Computed values

Compound & Symmetry & System & Functional & Remark & Result \\
\hline
monoclinic Fe₄PtMn₃ & C2/m, monoclinic & using the Fe₄PtPd₃ cell parameters & r²SCAN & - & electronic DOS in a window of about ±0.2 eV centered on the Fermi energy 0.697 states/eV per atom; degree of spin polarisation around EF -56.42 %; largest single-site spin moment (m_max) 3.632 μ_B \\
HfTa4Fe & C2/m & - & PBEsol & - & electronic DOS in a window of about ±0.2 eV centered on the Fermi energy 0.971 states/eV per atom; degree of spin polarisation around EF -2.34 %; largest single-site spin moment (m_max) 0.483 μ_B \\
tetragonal LuMn₂Sn₂ & I4/mmm, tetragonal & - & rev-vdW-DF2 & not the ground state & electronic DOS in a window of about ±0.2 eV centered on the Fermi energy 1.079 states/eV per atom; largest single-site spin moment (m_max) 2.972 μ_B \\
monoclinic TaNb₂Mo₃ & P2/m, monoclinic & - & rMS-RPBEl & - & electronic DOS in a window of about ±0.2 eV centered on the Fermi energy 0.648 states/eV per atom \\